Calculated properties

With r2SCAN, we obtain for Sr2RhIr2 [Immm, No. 71] a number of electrons in occupied 4d states per Rh atom of 8.5, a centroid of the occupied Rh 4d PDOS (EF = 0) of -2.14 eV, a number of electrons in occupied 5d states per Ir atom of 8.2 and a centroid of the occupied Ir 5d PDOS (EF = 0) of -2.84 eV.
Calculations on ScGa2 [I41/amd, No. 141] with r2SCAN yield a real permittivity ε′ at 633 nm of -3.0 and an optical dielectric constant (imaginary part, 633 nm) of 30.
Calculations on K2Sn(BO3)2 [R-3m] with r2SCAN yield an O quadrupolar coupling constant CQ (absolute value) of 5.89 MHz and a highest pure quadrupole resonance frequency of oxygen of 1.58 MHz.
With r2SCAN+U, we obtain for MgV3O6 [P1, No. 1] a first-order pressure coefficient of the electronic gap of -48.4 meV/GPa, a calculated hydrostatic deformation potential of the gap (dE_g/dlnV) of 3.51 eV, a calculated direct band gap deformation potential ∂Eg,dir/∂ln V of 3.23 eV, a fractional change in magnetic moment per fractional change in volume of 0.19 and a bulk modulus B of 72.5 GPa.
With r2SCAN, we obtain for ZrFe3 [P63/mmc, No. 194] a net magnetization of 1.23 T and a spin polarization of the density of states at the Fermi level of -3 %.
With r2SCAN, we obtain for Pd12ZnBi3 [P4/mmm] a CIELAB lightness L* of 85, an a* of -1, a CIE 1976 b* coordinate of 1 and a C* (CIELAB color) of 2.
Calculations on LiLu2Ir [Fm-3m, No. 225] with r2SCAN yield an E_form of -0.69 eV/atom.
Calculations on CsAcHgTe3 [Cmcm, No. 63] with r2SCAN+rVV10 yield a volume per atom of 40.7 Å^3/atom.
With r2SCAN+rVV10, we obtain for Na6ICl5 [C2/m] a volume per atom of 23.5 Å^3/atom.
With r2SCAN, we obtain for V4Fe [C2/m] a real permittivity ε′ at 633 nm of -3.0 and an optical dielectric constant (imaginary part, 633 nm) of 27.
Calculations on C7H11NO3S [Cc] with r2SCAN+rVV10 yield an elastic constant C46 of -0.4 GPa.
With r2SCAN, we obtain for PbBiNpO6 [P42nm] a density of states effective mass for electrons of 40 m_e, a conduction-band effective DOS at 300 K of 6.2e+21 cm^-3, a CB1–CB2 separation of 0.00 eV, a hole effective mass of 1.4 m_e, a hole DOS effective mass of 1.4 m_e and a 300 K effective density of valence-band states NV of 4.1e+19 cm^-3.
With r2SCAN, we obtain for LaRh5P3 [Cmcm, No. 63] a number of electrons in occupied 3p states per P atom of 3.4 and a centroid of the occupied P 3p PDOS (EF = 0) of -5.00 eV.
Calculations on C17H14FIO2S [P-1] with r2SCAN+rVV10 yield a conduction-band effective mass of 17.00 m_e.
With r2SCAN+rVV10, we obtain for BaMnSe2 [P21/c, No. 14] an E_above_hull of 88 meV per atom, a cohesive energy of the solid of 4.37 eV/atom and a ρ_calc of 4.70 g/cc.
With r2SCAN+rVV10, we obtain for P2S7 [P-1, No. 2] an elastic constant C44 of 8.3 GPa, an elastic constant C55 of 11.8 GPa, an elastic constant C66 of 10.4 GPa, an elastic constant C14 of -1.6 GPa, an elastic constant C15 of -0.7 GPa and an elastic constant C16 of 3.2 GPa.